DFT results

## MoZrSe<sub>3</sub>Te (space group #156), under +1.5% shear between [1-100] and [0001]
LDA results
density of states within about 0.2 eV of the Fermi energy: 0.352 states/eV per atom

## CoCu5 (space group P4/mmm), on the lattice of CoPt5
MACE-MPA-0 (machine-learned potential) results
remark: without LO-TO splitting
maximum zone-center phonon frequency (no LO-TO splitting): 142 cm^-1